| Formula | Space group | Case | Functional | Remark | Result |
|---|---|---|---|---|---|
| BaPdNiGa | R3m | (11-20) surface, 6.4 Å thick | DFT (r2SCAN) | - | N(E) within ~0.2 eV of EF 0.506 states/eV per atom |
| VPd6In | P4/mmm | - | PBEsol+DMFT | - | maximum dynamically screened moment of a d shell in the paramagnetic state 1.162 μB; highest instantaneous on-site magnetic moment of the d electrons 2.200 μB |
| Sc3FeGa3Sn2 | P-62m | neutral Ga_Sc, 27-atom host supercell, chemical potentials taken from the elemental phases | PET-OMat-S (machine-learned potential) | - | defect formation energy 1.90 eV |
| BaZnP2O7 | P-1 | Rb_Ba, 1 out of 4 | r2SCAN+D4 | - | theoretical width of the largest electronic gap close to EF 5.197 eV; theoretical energy gap between occupied and unoccupied states 0.000 eV |
| Si4CGe3 | Pmm2 | neutral Si_Ge (site 2 of 2), calculated in a cell of 32 atoms | r2SCAN+rVV10 | - | theoretical energy gap between occupied and unoccupied states 0.000 eV |
| Hf2RuGe2 | P4/mbm | - | MS-PBEl | doubtful: it includes the strain energy of another functional's geometry | ΔEf -0.75 eV per atom |
| SrPb2Te3 | C2/m | - | GLLB-SC | doubtful | effective mass of electrons 0.18 m₀ |
| MgO8Cl2 | P2_1/c | S_O (site 4 of 4), 1 out of 32 | TM | doubtful: it includes the strain energy of another functional's geometry | substitutional energy 2.72 eV |
| BaZn2GeSi | I4mm | neutral Zn_Si, calculated in a cell of 25 atoms | hybrid DFT (HSE06) | - | N(E) within ~0.4 eV of EF 0.181 states/eV per atom |
| Tl2ZrBr6 | - | (001) film, thickness ≈ 12 Å, indices referred to the ordered cell | DFT (PBEsol) | - | unit cell dimension a 7.329 Å; length of lattice vector b 12.71 Å; average distance from each atom to its closest neighbor 2.748 Å; vertical distance between the top and bottom atoms 10.13 Å |
| BaFe2Al9 | P6/mmm | - | DFT (LDA) | - | N(E) within ~0.4 eV of EF 0.568 states/eV per atom |
| ScAu8Ga2 | C2/m | (001) surface, 6.5 Å film | hybrid DFT (HSE06) | - | work function Φ 4.39 eV |
| HfIrCuAl | F-43m | - | r2SCAN-L | - | theoretical band gap 0.00 eV |
| Ti8In | I4/mmm | (001) surface, 3.9 Å film | DFT (r2SCAN) | - | γ_surf 1.68 J/m2 |
| KLiRhF6 | P312 | (11-20) surface, 10.5 Å thick | HISS | - | VBM depth below vacuum 8.65 eV |
| WTi2C2Si | P6_3/mmc | Bi_Si, 1 out of 8 | MACE-MPA-0 (machine-learned potential) | - | substitutional energy 1.32 eV |
| Si2CSn | Fmm2 | - | DFT (r2SCAN) | - | unit cell dimension a 3.678 Å; length of lattice vector b 8.956 Å; unit-cell edge length c 9.068 Å; ρ 4.156 g/cc; average distance from each atom to its closest neighbor 1.994 Å; separation of the closest pair of atoms 1.918 Å |
| SrAgO2 | C2/m | - | SevenNet-l3i5 (machine-learned potential) | - | volume 16.0 Å3/atom |
| Mg2Si3O8 | C2/m | (1 1 0) surface, 9.4 Å thick | HISS | - | VBM depth below vacuum 9.20 eV |
| Co6AgCu | C2/m | Ir_Co (next to 2 Ag, 8 Co and 2 Cu), 1 out of 24 | optB88-vdW | doubtful: it includes the strain energy of another functional's geometry | substitutional energy 0.03 eV |
| Ti4Ru2NiAl9 | P4mm | neutral Ti vacancy (site 4 of 4), 32-atom cell | DFT (r2SCAN) | - | mean outward NN displacement Δr around the defect -0.098 Å; maximum atomic displacement in the host lattice 0.579 Å |
| YPt2Ge | P6_3/mmc | - | DFT (r2SCAN) | - | unit cell dimension a 4.343 Å; unit-cell edge length c 9.116 Å; ρ 12.30 g/cc; average distance from each atom to its closest neighbor 2.697 Å; separation of the closest pair of atoms 2.617 Å |
| Au4InSn2 | Pbam | Zn_In, 1 out of 4 | DFT (PBEsol) | - | substitutional energy 0.29 eV |
| A15 Nb3Au | - | Lu_Nb, 1 out of 24 | HISS | - | N(E) within ~0.4 eV of EF 0.827 states/eV per atom |